Computed values

Crystal  Space group  System  Method  Remark  Result
Ti₂MoCo₄Al  P4/mmm, no. 123  double counting: fixed, bands: pbesol, kelvin: 600  PBEsol+DMFT at 600 K with a fixed double counting, paramagnetic  -  PM-state E_gap (DMFT) 0.0 eV; DMFT mass renormalization 1.85; DMFT electronic specific heat coefficient per formula unit 63.1 mJ/(mol K²); largest persistent on-site moment along one axis in the paramagnetic DMFT solution 0.60 Bohr magnetons; largest single-axis instantaneous local moment from dynamical mean-field theory 1.82 Bohr magnetons
CuMn₂F₆  C2/m, no. 12  -  r2SCAN+U  -  magnetization M 1.0 μB/atom
S₆O₁₈  R3̄, no. 148  -  r2SCAN+D4  -  calculated bandgap 6.2 eV
VSb₂Te₄  R3̄m, no. 166  -  r2SCAN+rVV10  the magnetic order is undecided  max. atomic moment 2.67 Bohr magnetons; saturation magnetisation μ_0M_s 0.17 T; energy advantage of parallel spin alignment over the best alternative arrangement 0.1 meV per magnetic atom
BaVC  Cm  -  r²SCAN  the magnetic order is undecided  max. atomic moment 0.30 Bohr magnetons; saturation magnetisation μ_0M_s 0.01 T; Fermi-level spin polarization magnitude 7 %
BaSr₇Ti₄Tc₄O₂₄  P4/mmm, no. 123  -  r²SCAN  -  cell volume per atom 12 A^3/atom
NaAlTe₂  C2/m, no. 12  -  r²SCAN  -  cell volume per atom 36 A^3/atom
Ag₂GaIO₆  R3̄, no. 148  -  r2SCAN+rVV10  -  ΔHf -0.7 eV atom⁻¹
Fe₂AlMoO₆  R3, no. 146  -  LDA+U  -  spin-spiral wavenumber q (generalised Bloch theorem) 172 ° per nm
RbKAgO(NO3)  P-1  -  r²SCAN  -  density ρ 3.39 g/cc; energy above the convex hull of competing phases 59 meV per atom; cohesive energy 3.49 eV atom⁻¹
CsCoO₂  C2/c, no. 15  -  the RPA on the spins' coupling (on r2SCAN+U's orbitals)  -  E_AFM − EFM (RPA) -245 meV per magnetic atom
ZrWSe4  P2/m  -  r2SCAN+rVV10  -  magnetization M 0.0 μB/atom